## interstitial H near the a-SiO$_2$/a-InGaZnO$_4$ interface in structure model 2, 1.5 Å into the amorphous SiO2 from interface 1, bonded to 1 O at charge +1, bonded to 1 O at charge -1
HISS results
remark: one site in one model; shallow levels aren't counted; its depth differs with its charge
most stable charge state over the full E$_F$ range of the a-InGaZnO$_4$ bandgap: 1 e